Computed values

a free-standing (111) film of 10 cation layers cut from polar orthorhombic (Pca21) HfO2, polar axis c, bare / PBEsol on r2SCAN+rVV10 geometries (remark: not checked against measurements) / bulk energy difference ΔE, parent phase minus monoclinic (P21/c) phase 60.0 meV per cation / vacuum level difference between the polar faces (positive minus negative) -4.23 eV